Zr5Te6 [P-3m1], Nb substituting for Zr (site 1 of 4), 1 in 15 / AM05 / density of states within about 0.4 eV of the Fermi level: 0.666 states/eV per atom